{"formula": "CrPd4Au4", "sg": "I4/mmm", "xc": "HSEsol", "remark": "not the ground state", "N(E) within ~0.2 eV of E_F [states/eV per atom]": 0.375, "spin polarization near E_F [%]": 35.71, "largest atomic spin magnetic moment [μ_B]": 3.843}
{"formula": "HfPd2Cu", "sg": "I4/mmm", "case": "(100) surface, 9.8 Å thick film", "xc": "vdW-DF3-opt1", "remark": "doubtful: it includes the strain energy of another functional's geometry", "surface formation energy [J/m2]": 2.29}
{"formula": "LaBrI2", "case": "freestanding sheet", "xc": "r2SCAN+rVV10", "ionisation energy [eV]": 6.56}
{"formula": "D019 Ti3In", "xc": "PBEsol", "N(E) within ~0.4 eV of E_F [states/eV per atom]": 1.247}
{"formula": "Ta4NbV2", "sg": "P21/m", "xc": "TASK", "N(E) within ~0.4 eV of E_F [states/eV per atom]": 1.293}
{"formula": "SrPdIn", "sg": "Pnma", "case": "(001) surface, 8.5 Å thick film", "xc": "vdW-DF-cx", "N(E) within ~0.2 eV of E_F [states/eV per atom]": 0.620}
{"formula": "Y2Cr2CoAl", "sg": "C2/m", "xc": "TASK", "N(E) within ~0.4 eV of E_F [states/eV per atom]": 0.981}
{"formula": "RaSr2F6", "sg": "I4/mmm", "case": "neutral missing Ra atom, relative to the pure elements, supercell of 36 atoms", "xc": "PBEsol", "ΔE_f [eV]": 12.76}
{"formula": "Mg3Nb6O11", "sg": "P-3m1", "case": "substitutional Al on the Mg site (6-fold site), site fraction 1/6", "xc": "r2SCAN", "substitutional energy [eV]": 0.46}
{"formula": "CaCuO2", "sg": "Cmmm", "case": "(110) surface, 18.9 Å thick film", "xc": "v2-sregTM", "N(E) within ~0.2 eV of E_F [states/eV per atom]": 0.441}
{"formula": "AuCu2Zn", "sg": "Pmm2", "case": "(110) surface, 6.5 Å thick film", "xc": "vdW-DF-C09", "remark": "doubtful: it includes the strain energy of another functional's geometry", "surface formation energy [J/m2]": 1.73}
{"formula": "Ruddlesden–Popper Sr3Ti2O7", "case": "substitutional Bi on the Ti site, site fraction 1/8", "xc": "PBEsol", "remark": "doubtful", "substitutional energy [eV]": 8.61}
{"formula": "Cs2K2ZnSb2", "sg": "R-3m", "xc": "HSE06", "atomic volume [Å³/atom]": 48.4}
{"formula": "La2NiTiO6", "sg": "P21/c", "case": "(010) surface, 11.1 Å thick film", "xc": "optPBE-vdW", "remark": "doubtful", "EA [eV]": 4.40}
{"formula": "CaMgF4", "case": "(001) film, about 8 Å thick (on the ordered crystal's own axes), with Br for the outermost F", "xc": "PBEsol", "EA [eV]": 2.54}
{"formula": "Cs2NaCrF6", "sg": "Fm-3m", "case": "(110) surface, 6.1 Å thick film", "xc": "HSEsol", "ionisation energy [eV]": 6.42}
{"formula": "L10 NiFe", "case": "substitutional Cd on the Fe site, site fraction 1/16", "xc": "PBEsol", "substitutional energy [eV]": 1.08}
{"formula": "MgCd2Se3", "sg": "P-3m1", "case": "(11-20) surface, 7.9 Å film", "xc": "HSE06", "calculated minimum direct band gap [eV]": 1.201}
{"formula": "TaRuNi4", "sg": "F-43m", "xc": "PBEsol+DMFT", "maximum PM-phase persistent d-shell moment [μ_B]": 0.281, "maximum instantaneous local moment of a d shell [μ_B]": 1.536}
{"formula": "PtCu6Zn", "sg": "P4/mmm", "case": "substitutional Sn on the Zn site, site fraction 1/4", "xc": "HSE06", "N(E) within ~0.4 eV of E_F [states/eV per atom]": 0.225}
{"formula": "Zr5Fe4Rh", "sg": "P4/mmm", "case": "(101) surface, 6.2 Å thick film", "xc": "PBEsol", "work function Φ [eV]": 3.88}
{"formula": "NbSn2S5Se", "sg": "P1", "xc": "r2SCAN+D3(BJ)", "N(E) within ~0.4 eV of E_F [states/eV per atom]": 0.240}
{"formula": "Fr2AgAuCl6", "sg": "I4/mmm", "case": "(100) surface, 7.2 Å thick film", "xc": "HSE06", "EA [eV]": 4.62}
{"formula": "LaPdSn2", "sg": "Cmcm", "case": "(100) surface, 6.7 Å film", "xc": "r2SCAN", "surface formation energy [J/m2]": 1.03}